Calculations on Nb3MoCo3 [P6mm] with r2SCAN yield an elastic Debye temperature of 507.2 K. Calculations on V5Al [Cmmm] with HSEsol yield an elastic Debye temperature of 486.2 K. Calculations on WIr2Ga [P4/mmm] with PBEsol yield an elastic Debye temperature of 365.2 K. Calculations on La3IrPt2 [C2/m] with PBEsol yield an elastic Debye temperature of 184.2 K. With PBEsol, we obtain for TiTaMoAl [P4mm] an elastic Debye temperature of 388.4 K. Calculations on RbScTe2 [R-3m] with PBEsol yield an elastic Debye temperature of 205.2 K. With PBEsol, we obtain for Cu2InAlTe4 [I-42m] an elastic Debye temperature of 219.2 K. With PBEsol, we obtain for RbNaMgCdBi2 [Pmm2] an elastic Debye temperature of 131.3 K. With PBEsol, we obtain for Co7Pt [Fm-3m] an elastic Debye temperature of 468.3 K. With MACE-MPA-0 (machine-learned potential), we obtain for Cd5STe2Se2 [C2/m] an elastic Debye temperature of 201.7 K. With PET-OMat-S (machine-learned potential), we obtain for Nb6AlGaC2 [Amm2] an elastic Debye temperature of 466.2 K. With PET-OMAD-S (machine-learned potential), we obtain for Al3BP3As [Pmm2] an elastic Debye temperature of 514.2 K.